DFT results

Sc₃S₂ [R3̄m, No. 166], shear strain of +2.25% between the [112̄0] and [0001] directions
functional: PET-OMat-S (machine-learned potential)
frequency of the lowest Γ-point optical mode (negative values denote imaginary frequencies): 126.3 cm^-1

InAl₄As₂Sb₃ [Cm, No. 8], -1% uniaxial strain parallel to [010]
functional: r²SCAN
remark: without LO-TO splitting
maximum zone-center phonon frequency (no LO-TO splitting): 346 cm^-1

V₄FeW₃ [Im3̄m, No. 229], shear strain of +3.6% between the [110] and [001] directions
functional: HSE06
calculated Eg: 0.00 eV

InB₃P₃Sb [R3m, No. 160]
functional: HISS
remark: doubtful
calculated Eg: 0.38 eV

Cs₂Rb₂BeAsP [R3m, No. 160], (0001) in-plane biaxial strain of +1.5%
functional: PET-OMat-S (machine-learned potential)
E_strained − E_unstrained: 1.602 meV/atom
average in-plane stress (σxx + σyy)/2 (tensile > 0): 0.408 GPa

CaInICl₂ [Cmc2₁, No. 36]
functional: HSE06
calculated Eg: 3.69 eV

LaSr4 [R-3m]
functional: HSE06
formation energy per atom: 0.12 eV/atom

Li₃N [Pm3̄m, No. 221], -1% uniaxial strain parallel to [001]
functional: WC
E_strained − E_unstrained: 0.501 meV/atom
uniaxial stress σ (positive in tension): -1.113 GPa

TaZn5 [P-62m], on the lattice of TaAu5
functional: N12
electronic density of states near the Fermi level (within about 0.2 eV): 0.820 states/eV per atom

CaAu₄Ag₂ [I4/mmm, No. 139]
functional: WC
mean atomic volume: 19.3 Å^3/atom

Na₃TeF [Pm3̄m, No. 221], +1.2% uniaxial strain parallel to [111]
functional: r²SCAN
mean atomic volume: 20.5 Å^3/atom

BaPbI [R3̄m, No. 166], +3% strain along [112̄0], no Poisson relaxation
functional: r2SCAN+D3(BJ)
E_strained − E_unstrained: 4.167 meV/atom
uniaxial stress σ (positive in tension): 0.986 GPa

Ga₆N₂P₂SbAs [P1, No. 1], constrained to the Al₆N₂P₂SbAs lattice
functional: PET-MAD-S 1.6 (machine-learned potential)
frequency of the lowest Γ-point optical mode (negative values denote imaginary frequencies): 71.50 cm^-1

hcp Ba [P6₃/mmc, No. 194], input structure: Cmcm, No. 63
functional: PBEsol
electronic density of states near the Fermi level (within about 0.2 eV): 1.549 states/eV per atom
GH: 4.15 GPa
E_Hill: 10.70 GPa
energy relative to bcc: 13.48 meV/atom
experiment: Ba (Im-3m): shear modulus = 4.8 GPa; Ba (bcc, Im-3m): Young's modulus = 13 GPa

Pr₂AlNiO₆ [R3̄, No. 148]
functional: r²SCAN
remark: doubtful: the cell and its end members may not have kept one structure
energy of mixing ΔE_mix (reference states: PrNiO₃ and PrAlO₃, both in space group R3̄c): 28.99 meV/atom

Cr6AlGaN2 [Fm-3m]
functional: r²SCAN
electronic density of states near the Fermi level (within about 0.2 eV): 0.912 states/eV per atom

Ag₂AlBS₄ [I4̄, No. 82]
functional: PET-OMat-S (machine-learned potential)
remark: without LO-TO splitting
maximum zone-center phonon frequency (no LO-TO splitting): 590 cm^-1

NaBa₄B₃N₆ [Im3̄m, No. 229]
functional: DD-RSH-CAM
calculated minimum direct band gap: 4.596 eV

Cd₂Hg₂SeSTe₂ [Pm, No. 6]
functional: PBEsol
transverse sound velocity vt of the polycrystalline aggregate: 1.425 km/s
Debye temperature derived from elastic moduli: 153.2 K

InAl₂PAs₂ [I4̄m2, No. 119], -2% uniaxial strain parallel to [110]
functional: PET-MAD-S 1.6 (machine-learned potential)
lattice thermal conductivity at 300 K, averaged over x, y and z: 20.96 W m-1 K-1
lattice contribution to the thermal conductivity normal to the c axis at 300 K: 24.46 W m-1 K-1
direction-averaged lattice contribution to the thermal conductivity at 300 K with every element isotopically pure: 21.00 W m-1 K-1

Ba₂AlNbO₆ [Fm3̄m, No. 225]
functional: Hartree-Fock
frequency of the lowest Γ-point optical mode (negative values denote imaginary frequencies): 151.3 cm^-1

AuInTe₄ [C2/m, No. 12], (001) in-plane biaxial strain of +1.5%
functional: PET-OMat-S (machine-learned potential)
E_strained − E_unstrained: 2.141 meV/atom
average in-plane stress (σxx + σyy)/2 (tensile > 0): 0.750 GPa

FeRh₂In [P4/mmm, No. 123]
functional: r2SCAN+rVV10
formation energy per atom: -0.36 eV/atom

MoRh2Zn [P4/mmm]
functional: optB86b-vdW
electronic density of states near the Fermi level (within about 0.2 eV): 0.594 states/eV per atom
average electron speed at the Fermi level: 5.564 10⁵ m/s

VGaF₃ [Pm3̄m, No. 221]
functional: HSE06
remark: doubtful: the result may have an error that comes from the set-up or the analysis
largest atomic spin magnetic moment: 2.422 Bohr magnetons

BaZn₂Al₂ [P4/mmm, No. 123]
functional: HSE06
calculated Eg: 0.00 eV

BaPO3 [R3m]
functional: LDA
remark: doubtful
hole effective mass (harmonic mean over directions): 5.492 m0

Fe₂AlSi₂ [P3̄m1, No. 164]
functional: optB86b-vdW
electronic density of states near the Fermi level (within about 0.2 eV): 0.907 states/eV per atom

Sc₂HfMn [P4/mmm, No. 123]
functional: r²SCAN
remark: doubtful: it relaxed to a cell whose proportions differ from the given one's by over 8%
mean atomic volume: 21.5 Å^3/atom

MgCdHg2Se4 [I-42m], +1.6% uniaxial strain along [100], other dimensions held
functional: r²SCAN
remark: without LO-TO splitting
maximum zone-center phonon frequency (no LO-TO splitting): 266 cm^-1

Ca₂PdAuP₂ [Amm2, No. 38]
functional: r2SCAN-L
calculated Eg: 0.00 eV

FeRuSi8 [Cmmm]
functional: r²SCAN
formation energy per atom: -0.07 eV/atom